Simulation summary

DFT-PBEsol run on Hf3ZrO8 [P21] finished: mean bond length at the Hf site for 7-fold coordination = 2.131 Å, mean bond length at the Zr site for 7-fold coordination = 2.148 Å
DFT-r2SCAN run on monoclinic Zr2W4NbHfSi8 [Pm, No. 6] finished: mean bond length at the Hf site for 7-fold coordination = 2.672 Å, mean bond length at the Nb site for 7-fold coordination = 2.693 Å
DFT-PBEsol run on triclinic ordered Hf0.75Zr0.25S2 [P1, No. 1] finished: mean bond length at the Hf site for 7-fold coordination = 2.587 Å
DFT-PBEsol run on monoclinic ordered Hf0.5Ti0.5O2 [P2_1, No. 4] finished: mean bond length at the Hf site for 7-fold coordination = 2.112 Å